crystal  symmetry  theory  distance between the nearest carbon and hydrogen atoms [angstrom]  distance between the nearest carbon and oxygen atoms [angstrom]  distance between the nearest carbon and fluorine atoms [angstrom]  shortest C–C bond length [angstrom]
C8H4F4O  P21/c  r²SCAN+rVV10  1.08  1.21  1.33  1.38